stannous selenide (SnSe) (I4mm) by r²SCAN+rVV10 => ρ 6.08 g/cm3, E_coh 3.52 eV atom⁻¹; vs expt.: SnSe (Pnma): density = 6.18 g/cm³ (theoretical (fully dense) density), cohesive energy = 619 kJ/mol (heats of formation)
Tl2HfI6 (Fm-3m) by HSEsol => calculated bandgap 2.62 eV